V<sub>2</sub>WO<sub>8</sub> in Cmm2, biaxial ε<sub>∥</sub> = +1%, (001) plane by DFT (PBEsol) => average volume per atom 12.9 Å³/atom
C<sub>10</sub>H<sub>8</sub>ClNO<sub>2</sub>S in P-1 by DFT (r2SCAN) (remark: doubtful) => orientationally averaged effective hole mass (harmonic average) 5.944 m_0
V3Se2Te4 in P3m1, no spin by r²SCAN+D3(BJ) => average volume per atom 23.8 Å³/atom
C<sub>8</sub>H<sub>8</sub>OS<sub>2</sub> in P-1 by GW (G₀W₀@r²SCAN) (remark: doubtful: the cell may not be fully relaxed) => theoretical min. direct gap 4.008 eV